wurtzite ZnO (P63mc), interstitial Ar by DD-RSH-CAM => nearest-neighbour Ar–O distance, charge state +1 2.12 angstrom, nearest-neighbour Ar–Zn distance, charge state 0 2.24 angstrom